1. GdCo2Ge2 (space group I4/mmm), applied [001]–[100] shear of +1.5%: r2SCAN (remark: doubtful) magnetic moment 0.00 μB per atom